## W3Si5C8 (space group Pm, monoclinic), neutral C-site vacancy (V_{C}) (site 6 of 8), 64-atom supercell, referenced to the pure elements
HSE06 results
remark: doubtful: it includes the strain energy of another functional's geometry
defect formation enthalpy ΔHf: 1.9 eV